Simulation summary

r²SCAN+U run on Sc3WO6 (Ia-3) finished: volume = 12.0 Å³ per atom
r2SCAN run on ordered Sc0.75In0.25N (P6_3/mmc) finished: volume = 13.7 Å³ per atom